At the DFT (r2SCAN) level, Pd3Cu2Ge4 (P63/mmc) shows a magnetic moment of 0.00 μB per atom.
According to PBEsol against the same mixture relaxed again, Li3Cu2SbO6 (C2/c) (compare: mixture) has an energy in PBEsol above the mixture of its competing phases of 42 meV per atom.
At the r2SCAN, of the electrons alone, at long wavelengths level, HgAsO3 (P-31m) shows a birefringence of 0.313 and a refractive index of 2.040.
According to DFT (r2SCAN), PtB (P63/mmc) has a volume of 12.1 Å³ per atom.
According to DFT-PBE, MgPtSn (F-43m) has a magnetic moment of 0.00 μB per atom.
According to r2SCAN, from the Fermi surface, Ca3Ni2Ge3 (Cmcm) has a mean plasma frequency of 3.39 eV.
According to the Bethe-Salpeter equation (on r2SCAN's bands), CsCuF4 (I4/mcm) has a binding energy of the lowest singlet exciton by the Bethe-Salpeter equation of 0.859 eV, a height of the first bright exciton above the lowest singlet of 259 meV, a separation of the lowest singlet from the first that isn't dark of 259 meV, a total oscillator strength of the first bright exciton of 4.42 per nm³, a best-polarised oscillator strength of the first bright exciton of 6.6 per nm³ and a height of the lowest singlet exciton above the lowest triplet of 701.3 meV.
At the DFT (r2SCAN) level, Cu8P (I4/mmm) shows a density of 8.60 g/cm³, an energy above competing phases of 46 meV/atom, a cohesive energy of 3.83 eV/atom and a states at Fermi level of 0.31 per eV per atom.